First-principles data

According to DFT-r2SCAN, Sc5MoN6 (scandium molybdenum nitride) (space group C2/m) has a density of 5.06 g/cm³, an energy above competing phases of 9 meV/atom, a cohesive energy of 6.45 eV/atom and a states at Fermi level of 0.12 per eV per atom.

At the DFT-r2SCAN level, Cu2Se2SnTe2Zn (space group C2) shows a density of 5.84 g/cm³, an energy above competing phases of 35 meV/atom and a cohesive energy of 3.12 eV/atom.

According to r2SCAN+rVV10, NaSn4Se8 (sodium tin selenide) (space group R-3m) has a density of 5.22 g/cm³, an energy above competing phases of 21 meV/atom, a cohesive energy of 3.36 eV/atom and a states at Fermi level of 0.22 per eV per atom.

At the DFT-r2SCAN level, the Co-Ni compound Co3Ni (space group Pm-3m) shows a density of 9.14 g/cm³, an energy above competing phases of 14 meV/atom, a cohesive energy of 4.72 eV/atom and a states at Fermi level of 0.73 per eV per atom.

At the DFT-r2SCAN level, Gd2Si2O7 (space group P-1) shows a density of 5.91 g/cm³, an energy above competing phases of -24 meV/atom and a cohesive energy of 6.83 eV/atom. In experiments on it, the density is 5820 kg/m³ (293 K).

According to DFT-r2SCAN, the Ca-Pd-In compound Ca2Pd4In3 (space group Cmce) has a density of 7.60 g/cm³, an energy above competing phases of 13 meV/atom, a cohesive energy of 3.81 eV/atom and a states at Fermi level of 0.40 per eV per atom.

According to DFT-PBEsol, NbCo2B (niobium cobalt boride) (space group P2_1/c) has a density of 8.80 g/cm³, an energy above competing phases of -19 meV/atom and a states at Fermi level of 0.81 per eV per atom.

At the DFT-r2SCAN level, MgS (space group F-43m) shows a density of 2.07 g/cm³, an energy above competing phases of 29 meV/atom and a cohesive energy of 3.97 eV/atom. In experiments on MgS (Fm-3m), the cohesive energy is 4 eV per atom (from formation heats). In experiments on MgS (NaCl type, Fm-3m), the density is 2.66 g/cm³.

At the r2SCAN+rVV10 level, Bi2MgTe4 (bismuth magnesium telluride) (space group R-3m) shows a density of 6.94 g/cm³, an energy above competing phases of 9 meV/atom and a cohesive energy of 2.89 eV/atom.

At the r2SCAN+rVV10 level, the Li-Cu-Sn compound Li2CuSn2 (space group I4_1/amd) shows a density of 5.64 g/cm³, an energy above competing phases of -43 meV/atom, a cohesive energy of 3.19 eV/atom and a states at Fermi level of 0.26 per eV per atom.

At the DFT-r2SCAN level, ordered Ta2.5Nb2.5Mo (space group C2/m) shows a density of 12.30 g/cm³, an energy above competing phases of 31 meV/atom, a cohesive energy of 6.98 eV/atom and a states at Fermi level of 1.12 per eV per atom.

At the PBE0 level, Ba5Dy8Zn4O21 (space group I4/m) shows a density of 7.97 g/cm³ and an energy above competing phases of 0 meV/atom.